First-principles data

At the MACE-MPA-0 (machine-learned potential) level, a free-standing 2D crystal of C2AsPTe shows an energy of formation of 0.77 eV per atom.